Computed values

With PBEsol on HSE06 geometries, we obtain for Vac_O–Ti_Hf in HfO₂ in No. 29 (charge +1, spin 1/2, on the O site with 4 Hf at a mean 2.18 Å, about C1 symmetry, nucleus: O with 1 Ti at 1.91 Å and 2 Hf at 2.12 to 2.13 Å, 1.91 Å from the atom with the most spin) (remark: the electron may be partly the host's own) an isotropic ¹⁷O hyperfine coupling a of 3.16 MHz, an axial ¹⁷O hyperfine coupling b (A∥ = a + 2b) of -0.78 MHz, a quadrupole coupling eQVzz/h of ¹⁷O of 1.38 MHz and a net spin on the atom (in its Voronoi cell) of -0.002 electrons.
Calculations on Vac_O–Si_Al in θ-Al₂O₃ (charge 0, spin 1/2, on the Al site with 4 O at a mean 1.77 Å and the O site with 3 Al at a mean 1.79 Å, about C1 symmetry, nucleus: O with 4 Al at 1.79 to 2.01 Å, 2.01 Å from the atom with the most spin) with DD-PBE0 on HSE06 geometries yield an isotropic ¹⁷O hyperfine coupling a of -51.5 MHz, an axial ¹⁷O hyperfine coupling b (A∥ = a + 2b) of -5.40 MHz, a quadrupole coupling eQVzz/h of ¹⁷O of -1.22 MHz and a net spin on the atom (in its Voronoi cell) of 0.049 electrons.